First-principles data

Crystal	Symmetry	System	Theory	Remark	Calculated band-gap energy [eV]
CoPtNi2	I4/mmm	(100) surface, 3.6 Å film	PBEsol+DMFT	-	0.00
VCuAl	P4/nmm	-	r2SCAN	-	0.00
Co2PtAl3	P4/mmm	-	HSE06	-	0.00
GaAl<sub>2</sub>PSb<sub>2</sub>(010) slab	Cm	film thickness 4.2 Å	r2SCAN	-	1.86
Ca2Ni3O8	C2/m	-	r2SCAN	-	1.04
IrBiO<sub>4</sub>	-	slab cut parallel to the (001) plane, approximately 7 Å thick, indexed in the ordered unit cell, with As on the outermost Bi sites	PBEsol	doubtful: the gap is so narrow that the bands may be crossed or inverted	0.02
InGaCl6	-	sheet	LDA	-	3.96
Rb<sub>2</sub>KTcO<sub>4</sub>(100) slab	I-4	film thickness 9.5 Å	HSE06	-	1.51